Simulation summary

crystal & system & functional & remark & E$_B$(Ni 2p3/2) (E$_F$ = 0, calibrated to one experimental line) [eV] \\
\hline
NiSi(010) (clean surface, Pnma indexing, b = shortest axis) & surface Ni atom (bonded to H and 3 Si, and to Si of the adsorbate; 0.2 Å above the adsorbate-free surface's top heavy atom) beside intact adsorbed SiH2, surface coverage 0.89 nm⁻² & RPBE ΔSCF on r2SCAN+rVV10 geometries & its lab check passed, but had no case like this; the thin slab distorts; the surface is metastable, as it has a lower form; its calibration, in a metal, may not carry over; at best metastable, as a reacted form is lower; a bond of the surface opens & 852.82 \\